Computed values

tetragonal InCdTeSe (P4/mmm), uniaxial strain ∥ [110]: +1.5%
functional: GGA-PBE
density of electronic states g(E) within roughly 0.2 eV on either side of the Fermi level: 0.224 states/eV per atom
average Fermi velocity: 11.38 10⁵ m/s

MoReW$_{2}$O$_{8}$, 2D sheet, +0.75% in-plane biaxial strain
functional: GGA-PBEsol
density of electronic states g(E) within roughly 0.2 eV on either side of the Fermi level: 0.288 states/eV per atom
elastic strain energy: 1.968 meV atom⁻¹
mean in-plane 2D stress (positive = tensile): 2.160 N/m

Ti$_{2}$CGe MAX phase (P6$_{3}$/mmc), uniaxial strain ∥ [0001]: +3%
functional: DFT-LDA
remark: doubtful
density of electronic states g(E) within roughly 0.2 eV on either side of the Fermi level: 0.413 states/eV per atom

RuCo2Pt3Ni2 (P4mm)
functional: RPBE
density of electronic states g(E) within roughly 0.2 eV on either side of the Fermi level: 1.316 states/eV per atom
degree of spin polarisation around E$_{F}$: -39.32 %
maximum local spin moment: 1.946 Bohr magnetons

tetragonal NiCoCaP$_{2}$ (I$\bar{4}$m2), uniaxial strain ∥ [001]: +3.6%
functional: GGA-PBEsol
density of electronic states g(E) within roughly 0.2 eV on either side of the Fermi level: 0.713 states/eV per atom
degree of spin polarisation around E$_{F}$: -31.26 %
maximum local spin moment: 0.605 Bohr magnetons
elastic strain energy: 8.134 meV atom⁻¹
uniaxial tensile stress (negative in compression): 4.904 GPa

tetragonal CdSnSe$_{2}$ (P4/mmm), uniaxial strain ∥ [001]: -2.4%
functional: GGA-PBEsol
density of electronic states g(E) within roughly 0.2 eV on either side of the Fermi level: 0.195 states/eV per atom

tetragonal Ni$_{2}$PdMn (P4mm)
functional: r²SCAN
density of electronic states g(E) within roughly 0.2 eV on either side of the Fermi level: 0.819 states/eV per atom
degree of spin polarisation around E$_{F}$: -65.37 %
maximum local spin moment: 3.934 Bohr magnetons

cubic RhPd$_{3}$ (Pm$\bar{3}$m)
functional: GGA-PBEsol
density of electronic states g(E) within roughly 0.2 eV on either side of the Fermi level: 1.833 states/eV per atom

trigonal WNbSSe$_{3}$ (P3m1), (0001) in-plane biaxial strain of -0.5%
functional: PBE+D3(BJ)
density of electronic states g(E) within roughly 0.2 eV on either side of the Fermi level: 0.454 states/eV per atom

trigonal Mn$_{2}$ScInO$_{6}$ (P$\bar{3}$m1), (0001) in-plane biaxial strain of -3.6%
functional: GGA-PBEsol
remark: doubtful
density of electronic states g(E) within roughly 0.2 eV on either side of the Fermi level: 0.150 states/eV per atom
degree of spin polarisation around E$_{F}$: -35.10 %

Sc2YN3 (P-3m1), +1% biaxial strain in the (0001) plane, other dimensions held
functional: GGA-PBEsol
density of electronic states g(E) within roughly 0.2 eV on either side of the Fermi level: 0.026 states/eV per atom
elastic strain energy: 3.397 meV atom⁻¹
average in-plane stress (tensile positive): 4.639 GPa

tetragonal Ni$_{2}$WTi (P4/mmm), keeping the TiWRu$_{2}$ lattice
functional: revPBE
density of electronic states g(E) within roughly 0.2 eV on either side of the Fermi level: 1.549 states/eV per atom
average Fermi velocity: 2.296 10⁵ m/s

orthorhombic AlRe$_{2}$B$_{2}$ (Cmmm), keeping the Mn$_{2}$AlB$_{2}$ lattice
functional: AM05
density of electronic states g(E) within roughly 0.2 eV on either side of the Fermi level: 0.253 states/eV per atom

TiVGe2 (Pmm2)
functional: GGA-PBEsol
density of electronic states g(E) within roughly 0.2 eV on either side of the Fermi level: 0.669 states/eV per atom
average Fermi velocity: 3.910 10⁵ m/s

tetragonal Mo$_{2}$VGeSi$_{5}$ (I4mm)
functional: PW91
density of electronic states g(E) within roughly 0.2 eV on either side of the Fermi level: 0.282 states/eV per atom

monoclinic Nb$_{3}$TaC$_{2}$N$_{2}$ (C2/m)
functional: AM05
density of electronic states g(E) within roughly 0.2 eV on either side of the Fermi level: 0.337 states/eV per atom

cubic V$_{2}$Ni (Fm$\bar{3}$m)
functional: WC
density of electronic states g(E) within roughly 0.2 eV on either side of the Fermi level: 1.815 states/eV per atom
average Fermi velocity: 2.440 10⁵ m/s

tetragonal RuW (P4/mmm)
functional: r²SCAN
density of electronic states g(E) within roughly 0.2 eV on either side of the Fermi level: 0.930 states/eV per atom
average Fermi velocity: 6.269 10⁵ m/s

Ru2PtAgAl (I4mm), on the lattice of Ru2PtCuAl
functional: r²SCAN
density of electronic states g(E) within roughly 0.2 eV on either side of the Fermi level: 0.824 states/eV per atom

trigonal V$_{2}$SSe$_{3}$ (P3m1), keeping the W$_{2}$SSe$_{3}$ lattice
functional: PBE+D3(BJ)
density of electronic states g(E) within roughly 0.2 eV on either side of the Fermi level: 0.388 states/eV per atom
degree of spin polarisation around E$_{F}$: -22.47 %
maximum local spin moment: 0.872 Bohr magnetons

orthorhombic W$_{5}$Ti$_{2}$ (Fmmm)
functional: GGA-PBE
density of electronic states g(E) within roughly 0.2 eV on either side of the Fermi level: 0.840 states/eV per atom

MgFeO3 (R-3), +1% uniaxial strain along [0001]
functional: DFT-LDA
density of electronic states g(E) within roughly 0.2 eV on either side of the Fermi level: 0.557 states/eV per atom
degree of spin polarisation around E$_{F}$: -99.99 %
maximum local spin moment: 1.659 Bohr magnetons

cubic Bi$_{4}$Cu$_{3}$Mg$_{3}$ (P$\bar{4}$3m)
functional: GGA-PBE
density of electronic states g(E) within roughly 0.2 eV on either side of the Fermi level: 0.443 states/eV per atom

RuNi3Si4 (R3)
functional: WC
density of electronic states g(E) within roughly 0.2 eV on either side of the Fermi level: 0.349 states/eV per atom